DFT results

compound  case  theory  remark  ²⁷Al principal hyperfine constant A_ii (smallest in magnitude) [MHz]  ²⁷Al principal hyperfine constant A_ii (middle in magnitude) [MHz]  ²⁷Al principal hyperfine constant A_ii (largest in magnitude) [MHz]
corundum (aluminium oxide)  Mn_Al, charge +1, spin 3/2, about C3 symmetry, nucleus: Al with 6 O at 1.83 to 2.02 Å, 2.66 Å from the atom with the most spin  HSE06  the isotropic part lacks core polarization  0.85  0.85  4.07
2H-aluminum nitride  Zr_Al–Sc_Al, charge 0, spin 1/2, about C1 symmetry, nucleus: Al with 4 N at 1.86 to 1.91 Å, 3.08 Å from the atom with the most spin  HSE06  the isotropic part lacks core polarization  4.92  -7.01  -7.17